DFT results

| Crystal | Symmetry | Method | Birefringence at long wavelengths | Birefringence at 589 nm | Onset of direct absorption at 1 per μm [eV] |
|---|---|---|---|---|---|
| RbLiBiF6 | #163 | r2SCAN shifted to the HSE06 gap | 0.120 | 0.157 | 1.60 |